DFT results

formula  space group  system  functional  remark  result
InMg2SbO6  R3  -1% uniaxial strain along [0001]  PBEsol  -  strong-absorption edge at α = 10 × 10⁴ cm⁻¹ 3.463 eV; R at 589 nm 13.36 %; index of refraction at 589 nm 2.152; extinction coefficient k at 589 nm 0.000; index of refraction at 193 nm 2.015; extinction coefficient k at 193 nm 0.707
thiourea (CH4N2S)  Pnma  -1.2% uniaxial strain along [001]  r²SCAN+D3(BJ)  -  calculated minimum direct band gap 3.699 eV
HgPbSe2  R-3m  -  PET-OMAD-S (machine-learned potential)  -  lowest zone-center optical phonon frequency (negative if imaginary) 49.32 cm-1
GaIn5Se6  Cm  +1% biaxial strain in the (001) plane  HSE06+D3  -  calculated minimum direct band gap 1.058 eV; energy difference ΔE with respect to the unstrained lattice 1.548 meV atom⁻¹; half-trace of the in-plane stress tensor (compression negative) 0.844 GPa
Fe3RuTi4  P4/mmm  -  PBEsol  -  volume per atom 12.8 A^3/atom
Sc4Pd5In  P4/mmm  -  r2SCAN  -  elastic constant C33 162.6 GPa; elastic constant C44 42.91 GPa; Poisson's ratio (Voigt–Reuss–Hill average) 0.353; speed of sound (longitudinal, polycrystalline) 4.758 km s⁻¹; speed of sound (shear waves, polycrystal) 2.266 km s⁻¹; Debye characteristic temperature from elastic data 290.6 K
C2N2Te3  Pnma  -  mTASK  -  calculated bandgap 2.38 eV
MgSiB4  P6/mmm  -  PET-MAD-S 1.6 (machine-learned potential)  -  lowest zone-center optical phonon frequency (negative if imaginary) -43.36 cm-1
D0c AlPt3  -  -  EAM (force field)  doubtful  volume per atom 15.0 A^3/atom
Pd3Y2In  P4/mmm  -  PBEsol  -  lowest zone-center optical phonon frequency (negative if imaginary) 63.00 cm-1
Pt6GeSi2  Fmmm  -  PBEsol  -  volume per atom 15.7 A^3/atom
Ti3Mo  I4/mmm  -  LDA  doubtful: it includes the strain energy of another functional's geometry  total-energy difference E − E_Immm 112.5 meV atom⁻¹